Calculated properties

the reaction CH3CH(CH3)OH* → CH3CH(CH3)O* + H* on Mo(110) precovered with 1.7 PhEt per nm², 1.75 nm² cell, PhEt: ethylbenzene by RPBE//rev-vdW-DF2 (remark: the search may have missed a lower arrangement of the layer; the clean surface's cell may differ in width) => ΔΔE_TS (covered − clean, each vs. gas phase) 0.39 eV
RhCl(PF3)2(ads) → Rh(PF3)2(ads) + Cl(ads) on Rh(111) at an Al precoverage of 11.4 nm⁻², periodic surface cell of 1.57 square nanometres by r2SCAN+rVV10//rev-vdW-DF2 (remark: the same calculation in rev-vdW-DF2 missed its lab check on clean surfaces' barriers; the surface itself rearranges; counts from the reactant's rearranged layer; the top may be too high, as its layer is in a higher form than the reactant's; the search may have missed a lower arrangement of the layer; the slab's lower magnetic state isn't used; the clean surface's value is doubtful) => ΔΔE_TS (covered − clean, each vs. gas phase) -1.07 eV
conversion of adsorbed HCOOH to adsorbed COOH plus adsorbed hydrogen on Ru(0001) covered beforehand by 1.3 COD per nm², 1.59 nm² cell, cod: 1,5-cyclooctadiene by RPBE//rev-vdW-DF2 (remark: the clean surface's cell may differ in width) => ΔΔE_TS (covered − clean, each vs. gas phase) 0.12 eV
the reaction chd* → cyclo[CH2CHCHCHCHCH]* + H* on Ir(111) precovered with 6.8 Cl per nm², 1.03 nm² cell, chd: 1,3-cyclohexadiene by RPBE//rev-vdW-DF2 (remark: the barrier may be too high, as the path starts above the reactants' lowest state; the layer rearranges into a higher form than its reference, and a lower one may exist) => ΔΔE_TS (covered − clean, each vs. gas phase) 2.05 eV